Calculated properties

HSE06 on r²SCAN+rVV10 geometries predicts that single-layer ZrSe₂ stacked on polar single-layer CuBiP₂Se₆ (√3×√3 supercell stacked on 1×1 with a 30° rotation, lattice mismatch taken up by the polar layer, whose dipole points away from the ZrSe₂ on its side without Cu) (remark: not checked against measurements) has a valence band discontinuity (E_v of ZrSe₂ minus E_v of the polar layer) of 0.157 eV, a ZrSe₂ VBM with respect to the vacuum level below the polar layer of -5.858 eV, a conduction-band offset (CBO) of ZrSe₂ with respect to the polar layer of -0.835 eV and a conduction band minimum of ZrSe₂ relative to the vacuum level below the polar layer of -4.650 eV.